First-principles data

Task: estimate the r2SCAN+rVV10 result for a 6-atom Mn cluster on monolayer 1T-HfS2 (lowest heaped or upright form).
Answer: shortest Mn-Mn distance within the cluster 2.54 Å, shortest distance to a surface S atom 2.26 Å, net Bader charge on the cluster 2.97 e, net Hirshfeld spin moment on the cluster 0.1 μB and adhesion energy against the free cluster frozen in this shape (positive if bound) 7.15 eV

Q: What does r2SCAN+rVV10 give for a 3-atom Mn cluster on TiN(111), with a full layer of O in the places of the next N (lowest heaped or upright form) (remark: an idealized termination)?
A: The shortest Mn-Mn distance within the cluster is 2.64 Å, the shortest distance to a surface O atom is 2.03 Å, the net Bader charge on the cluster is 2.17 e, the net Hirshfeld spin moment on the cluster is 5.1 μB and the adhesion energy against the free cluster frozen in this shape (positive if bound) is 5.54 eV.